Calculated properties

When NBN* dissociation to BN* + N* at the (101̄5) surface of ruthenium is calculated with optB88-vdW//rev-vdW-DF2 (remark: not checked against measurements), the energy change of the surface reaction, each species adsorbed on its own is -0.61 eV.

We ran LAK on r2SCAN geometries on a Zn atom (bonded to 4 O at 1.97 to 2.04 Å) in low-density amorphous InGaZnO₄ (4.75 g/cm³) (defect-free, quenched sample 4) (remark: such values missed their lab check; a learned potential made the glass) and found that its ⁶⁷Zn NQCC (C_Q) is 11.9 MHz.

We ran a mean-field microkinetic model on rev-vdW-DF2 (worse than guessing on published processes) on Mo(CO)₆ + 1,3-CHD thermal ALD of Mo on an Mo(110) substrate (doses: 10 Pa for 2 s then 100 Pa for 10 s, with 5 s purges, chd: 1,3-cyclohexadiene) (remark: this model missed its lab check; the model has no sink for the precursor's carbon, so any that stays limits growth; saturation is unsure, as dense layers rebuild the surface; no growth of Mo, with solid C favoured; that may be false, as this functional puts deposition too far uphill) and found that its net growth per cycle of molybdenum at a deposition temperature of 200 °C is 0.00 atoms/nm².

We ran HSE06 on a complex of B incorporated on the Si sublattice and H in an interstitial position in β-Si₃N₄ (net spin 1 μB at charge -1 and 0 μB at charge -2, in a metastable form at charge -2) (remark: one charge is never the lowest (negative U); it has rearranged away from the named sites; the pair isn't bound at some charges) and found that its double acceptor level (2-/-) above Ev is 3.22 eV and its double acceptor level (2-/-) below Ec is 2.55 eV.

We ran transition-state theory on optB88-vdW//r2SCAN+rVV10 (no better than guessing on published processes) on the initial uptake of HfCl4 after the inhibitor butanethiol (100 Pa; a layer with a one-molecule gap in each cell wherever it stays) on bare NiSi(010), in the setting Pnma, whose b is the shortest axis versus amorphous SiO2 with 4.1 OH per nm² (precursor at 10 Pa) (remark: r2SCAN+rVV10 missed its lab check on sticking probabilities; first steps on ideal surfaces, not a film's selectivity; one patch of a glass that a learned potential made; the limits are for a further step that takes 1 s or no time; the slab has a lower form; this approach missed its lab check on selectivity; uptake on NiSi(010) is rough) and found that its lower limit of the base-10 logarithm of the rate of uptake on NiSi(010) relative to that on SiO₂ at 150 °C is -9.5, its lower limit of the base-10 logarithm of the rate of uptake on NiSi(010) relative to that on SiO₂ at 250 °C is -11.0, its lower limit of the base-10 logarithm of the rate of uptake on NiSi(010) relative to that on SiO₂ at 350 °C is -11.9, its upper end of the estimated range of log10 of the NiSi(010)-to-SiO₂ uptake rate ratio at 150 °C is 0.0, its upper end of the estimated range of log10 of the NiSi(010)-to-SiO₂ uptake rate ratio at 250 °C is 0.0 and its upper end of the estimated range of log10 of the NiSi(010)-to-SiO₂ uptake rate ratio at 350 °C is 0.0.

We ran HSE06-D3(BJ)//r2SCAN+rVV10 on the reaction N (adatom) + Si (top layer) → N (top layer) + Si (adatom) (an adatom's exchange into the top layer) on clean Si(001)-(2×1) (2.36 nm² cell) (remark: not checked against measurements; a bare dimer is flat rather than buckled in some state; its electronic state is in doubt) and found that its activation energy Ea is 1.11 eV and its reverse reaction barrier is 0.35 eV.

When a Zn atom (bonded to 4 O; to 5 O without the defect; 2.13 Å from the defect) at an O vacancy (charge 0; the missing O was bonded to 2 In and 1 Zn; nearest metals In at 1.7 Å, In at 1.9 Å, Zn at 2.1 Å, In at 3.4 Å and In at 3.5 Å) in amorphous In-Ga-Zn oxide (In:Ga:Zn = 10:1:1) is calculated with r²SCAN (remark: not checked against measurements; a learned potential made the glass; it may ionize in a larger cell; with the core hole its sign may differ), the initial-state contribution to the Zn 1s binding energy shift from the average over Zn atoms in the defect-free film is 0.41 eV and the initial-state Zn 1s core-level binding energy shift relative to the same atom in the defect-free structure is 0.81 eV.

When the reaction [C4H9S]* + MoCl5 → Cl* + [C4H9S]MoCl4 at a full inhibitor layer of butanethiol (bound by BuSH + OH* → C4H9S* + H2O; 4.1 per nm²) on amorphous MoO₃ with 4.1 × 10¹⁴ OH/cm² (model of Mo native oxide) (1.46 nm² cell) is calculated with rev-vdW-DF2//r2SCAN+rVV10 (remark: not checked against measurements; a lower path may exist; from a constrained structure, not a true saddle; one patch of a glass that a learned potential made), the transition-state energy relative to the separated reactants is 0.68 eV and the Ea from the adsorbed state is 1.37 eV.

We ran r2SCAN molecular dynamics on one impact of a neutral 15 eV Ar atom on Si(100)-(2×1), with one Br on each dimer atom (incident along the normal, aimed at a point 0.1 Å from the middle of the widest gap between the top atoms, on a line that passes 1.90 Å from Si 1.2 Å below the top and 0.15 Å from Si 2.5 Å below the top, slab at 0 K) (remark: the total energy wasn't well conserved; one trajectory, not a mean) and found that its highest single-atom silicon recoil energy in the target is 2.69 eV and its highest single-atom bromine recoil energy in the target is 0.42 eV.

When an O atom (bonded to 2 Si at 1.63 to 1.65 Å with an angle of 147°; 1.6 Å from the defect's centre; 0.1 Å into the Si from the Si/SiO2 interface at the channel's upper face) at a Si dangling bond (backed by two Si and one O) (charge 0; spin moment 1 μB; 0.6 Å into the Si from the Si/SiO2 interface at the channel's upper face) in a stack of Al-doped HfO2/SiO2 on Si(001) is calculated with PBEsol ΔSCF on HSE06 geometries (remark: atoms' shifts narrowly missed their lab check; one small model of the interface; the mean of any spin-split line), the change in the same atom's O 1s binding energy on introducing the defect is -0.08 eV.

We ran optB88-vdW//rev-vdW-DF2 on the reaction SiClCH3* → SiCH3* + Cl* on Si-terminated C54-TiSi2(111) (remark: the same calculation in rev-vdW-DF2 missed its lab check) and found that its ETS − EIS, with the adsorbed reactant as initial state is 0.47 eV.

We ran DLPNO-CCSD(T)/CBS//B3LYP-D4 plus ωB97M-V/SMD solvation with no outer waters on the aqueous equilibrium [Ti(OH)4(H2O)2] + C6H6O2 ⇌ [Ti(C6H4O2)(OH)2(H2O)2] + 2 H2O (ligand, in any protonation state: catecholate) (remark: not checked against measurements, and ωB97M-V/SMD's mean absolute error on binding constants is 8.1 log units) and found that its log Keq at 25 °C is 9.0.